DFT results

[LDA] SnGe2O6 [C222] (remark: doubtful): hole effective mass mh* harmonically averaged over directions = 3.435 m_e
[r2SCAN] AgTlTe [Pnma], neutral Te vacancy, 24-atom cell (remark: doubtful): average outward relaxation of the first-neighbor shell around the defect = -0.858 Å, maximum displacement of a host atom from its unrelaxed position = 2.713 Å
[PBE] ScAlO3 [R3c], Co substituting for Al, 12.5% Co: calculated max. energy gap near EF = 1.926 eV, calculated occupied-unoccupied gap = 1.620 eV
[optB88-vdW] (100) GeSc2Se2Te2 surface [Imm2, orthorhombic], 8.4 Å film: E_vac − E_VBM = 4.73 eV
[PET-MAD-S 1.6 (machine-learned potential)] W2MoN3 [R32, rhombohedral], neutral boron interstitial defect (B_{i}), 24-atom cell, from the pure elements: defect formation enthalpy ΔHf = 3.09 eV
[LDA] (10-10) NiAs-type CrSb surface [P6_3/mmc, hexagonal], 10.1 Å film (remark: doubtful): average DOS within approximately ±0.2 eV of the Fermi level = 0.782 states/eV per atom
[PBEsol] LiSb [P4/mmm, tetragonal], neutral interstitial antimony (Sb_{i}), 32-atom cell, Li-rich (remark: doubtful): defect formation enthalpy ΔHf = 2.78 eV
[PBE] PbSnSSe [R3m, rhombohedral]: a = 4.265 Å, c lattice constant = 20.99 Å
[optB88-vdW] (100) CdSnO3 surface [C2/m, monoclinic], 17.4 Å film: surface energy γ = 0.85 J m-2
[PET-MAD-S 1.6 (machine-learned potential)] NbMoS4 [Pmma, orthorhombic], neutral niobium vacancy (V_{Nb}), 24-atom cell, from the pure elements (remark: doubtful: it includes the strain energy of another functional's geometry): defect formation enthalpy ΔHf = 6.99 eV
[MACE-MPA-0 (machine-learned potential)] AgInGe2O6 [R-3]: frequency of the lowest Γ-point optical mode (negative values denote imaginary frequencies) = 35.91 cm-1
[PET-OMat-S (machine-learned potential)] MnCrGa2 [Fm-3m, cubic]: ΔEf = -0.01 eV/atom